Simulation summary

1. baddeleyite-type HfO2, fluorine incorporated on the oxygen sublattice neighboring scandium incorporated on the hafnium sublattice, defect charge 0, O site with CN = 3, host d(O–Hf) = 2.04–2.14 Å: r2SCAN Bader charge of O (one atom 2.2 Å from the defect's centre, the lower in value of 2 sorts there) -1.35 e, Bader charge of O (mean over 2 atoms 2.2 Å from the defect's centre, the higher in value of 2 sorts there) -1.29 e, Bader charge of O (one atom 2.6 Å from the defect's centre) -1.35 e, Bader charge of O (one atom 2.8 Å from the defect's centre) -1.35 e, Bader charge of Hf (one atom 2.8 Å from the defect's centre) 2.65 e, Bader charge of Hf (one atom 3.1 Å from the defect's centre) 2.65 e